Computed values

HSE gives Sn3PbCl8 (Cm) (remark: doubtful: it includes the strain energy of another functional's geometry) an excess enthalpy over a mechanical mixture of P21/m PbCl₂ and P21/m SnCl₂ of 3.601 meV atom⁻¹.